First-principles data

amorphous Al2O3 with a surface OH density of 7.2 nm⁻², F atom (in a molecule with no bond to the surface; bonded to C; one of 3 alike) of intact adsorbed CF3COOH, adsorbate coverage of 0.90 per nm²
functional: r2SCAN ΔSCF on r2SCAN+rVV10 geometries
remark: not checked against measurements; one small patch, and a learned potential made the glass; the surface is metastable, as it has a lower form; at best metastable, as a reacted form is lower
F 1s binding energy shift relative to F bonded to C in gas-phase CF3COOH: -0.99 eV
initial-state contribution to the F 1s core-level shift relative to F bonded to C in gas-phase CF3COOH: 0.07 eV
F 1s BE shift due to final-state effects, referenced to F bound to C in CF3COOH vapor: -1.06 eV